| Formula | Space group | Case | Method | Remark | Result |
|---|---|---|---|---|---|
| Hg₃ZnS₃Se | Pm, No. 6 | - | Stillinger-Weber (force field) | - | bulk modulus K 68 GPa |
| ZrTi₂GeO₈ | I-4, No. 82 | - | DFT-PBEsol | - | cell volume per atom 10.0 A^3/atom |
| BaNiSn₃ | I4mm, No. 107 | under biaxial strain of +2% in the (001) plane | PET-OMAD-S (machine-learned potential) | - | E_strain 6.075 meV/atom; ⟨σ∥⟩ (tension positive) 1.863 GPa |
| In2Ga2P3As | P3m1 | - | PET-MAD-S 1.6 (machine-learned potential) | without LO-TO splitting | top zone-centre optical mode 370 cm-1 |